Calculated properties

formula  space group  functional  remark  highest optical phonon frequency at Γ [cm⁻¹]
PbSiGe2  C2/m  r²SCAN  without LO-TO splitting  375